DFT results

According to DFT (r2SCAN), perovskite CaHfO₃ has a mass density of 6.98 g/cc, a ΔE vs. competing phases of -38 meV/atom and an energy of cohesion of 7.05 eV atom⁻¹.
At the DFT (r2SCAN) level, Bi₂FeGaO₆ [P1, no. 1] shows a mass density of 7.97 g/cc, a ΔE vs. competing phases of 21 meV/atom and an energy of cohesion of 4.48 eV atom⁻¹.
According to DFT (r2SCAN), orthorhombic MnCoSi [Pnma] has a mass density of 6.54 g/cc, a ΔE vs. competing phases of -12 meV/atom, an energy of cohesion of 4.66 eV atom⁻¹ and a DOS at the Fermi level of 0.20 per eV per atom.
As measured, BaPo (Fm-3m) has a density of 6.3 g/cm³ (halite type). According to r²SCAN+rVV10, BaPo [Fm-3m, no. 225] has a mass density of 6.30 g/cc, a ΔE vs. competing phases of -278 meV/atom and an energy of cohesion of 4.20 eV atom⁻¹.